DFT-PBEsol gives orthorhombic Zn11CaBa2 (space group Immm) (remark: doubtful: the cells may differ in a second way, such as a distortion that only some of them made, so their differences needn't come from the stated change) a bulk modulus of 44 GPa. DFT-r2SCAN predicts that a neutral Cu antisite on the Al site (Cu_{Al}) in tetragonal AlCuRh2 (space group P4/mmm) (relative to the pure elements, supercell of 32 atoms) has a defect formation energy of 2.7 eV.